N2O adsorbed on Rh(111) precovered with 1.9 (MeCp) per nm², 1.57 nm² cell; optB88-vdW//rev-vdW-DF2 (remark: the same calculation in rev-vdW-DF2 missed its lab check on clean surfaces; the clean surface's cell may differ in width); change in adsorption energy from the clean surface (positive if weaker): -0.35 eV
C2H5 adsorbed on Mo(110) precovered with 1.7 PhEt per nm², 1.75 nm² cell, PhEt: ethylbenzene; r2SCAN+rVV10//rev-vdW-DF2 (remark: the same calculation in rev-vdW-DF2 missed its lab check on clean surfaces; the search may have missed a lower arrangement of the layer; the clean surface's cell may differ in width); change in adsorption energy from the clean surface (positive if weaker): 0.21 eV